rhombohedral BiMg2ScO6 (space group R3) was studied in HSE06, where its magnetic moment per atom equals 0.00 μB/atom.
a (0001)-oriented trigonal In20Sn3N24 surface (space group P31m) was studied in r2SCAN, where its surface formation energy equals 1.59 J/m².
hexagonal LiTiSi (space group P63/mmc) was studied in r2SCAN, where its shear modulus of elasticity equals 36 GPa and its Young's modulus equals 96 GPa.
Within r2SCAN+U, triclinic Y7AlW8O32 (space group P1) is found to have a cell volume per atom of 12.5 Å³ per atom.
Within HSE06, monoclinic TlIn2AlS4 (space group C2/c) is found to have a computed bandgap energy of 2.18 eV.
a (01-12)-oriented rhombohedral KTiO(OH)3 surface (space group R3) was studied in r2SCAN (remark: may be polar), where its surface formation energy equals 0.55 J/m².
trigonal Ta2N (space group P-31m) was studied in r2SCAN, where its computed bandgap energy equals 0.00 eV. In experiments on Ta2N (phase not stated), the band gap is 0 eV (metallic, no gap).
Within HSE06, tetragonal ordered CdGe0.5Si0.5P2 (space group I-4) is found to have a computed bandgap energy of 2.09 eV.
orthorhombic ordered Cs0.5K0.5CuTe0.5S0.5 (space group Pmmn) was studied in r2SCAN, where its formation energy from the elements equals -0.79 eV per atom.
a (101)-oriented monoclinic Sc6Cu2O surface (space group P21/c) was studied in r2SCAN+rVV10, where its E_vac − E_F equals 3.69 eV.
Within r2SCAN, the (10-2) surface of MgInAs (space group P21/m) is found to have a surface formation energy of 0.46 J/m².
Within r2SCAN, the (121) surface of Ca3AsN (space group Pnma) is found to have a surface formation energy of 0.94 J/m².